DFT results

Within DFT (r2SCAN), Hf8GeSi7 [Pm] is found to have a calculated density of 10.32 g cm⁻³, an energy relative to the most stable decomposition products of 4 meV/atom, an atomisation energy per atom of 6.30 eV/atom and an electronic density of states at the Fermi level N(EF) of 0.18 per eV per atom.

Li₄Hf₂O₅ [P1, triclinic] was studied in DFT (r2SCAN), where its ΔHf equals -2.63 eV/atom.

Within DFT (r2SCAN), Na₂Hf₃N₄ [R-3m, rhombohedral] is found to have a computed bandgap of 0.00 eV.

Within r2SCAN+rVV10, a (01-11)-oriented Ba₂MgCl₆ surface [P-3, trigonal] is found to have a surface energy γ of 0.40 J/m^2.

Within hybrid DFT (HSE06), cubic perovskite RbUO₃ is found to have a computed bandgap of 3.74 eV.

Ta₂FeAl₃ [P6₃/mmc, hexagonal] was studied in DFT (r2SCAN), where its vF (rms) equals 3.33 10⁵ m/s, its Drude plasma frequency for E ∥ a equals 2.57 eV, its ħω_p,b equals 2.57 eV and its c-axis plasma frequency equals 2.67 eV.

NdTeF [P4/nmm, tetragonal] was studied in r2SCAN+rVV10, where its calculated density equals 7.28 g cm⁻³ and its energy relative to the most stable decomposition products equals 35 meV/atom.

a (1 0 1)-oriented Li₄MgZn₂S₅ surface [P-4m2, tetragonal] was studied in DFT (r2SCAN), where its surface energy γ equals 0.62 J/m^2.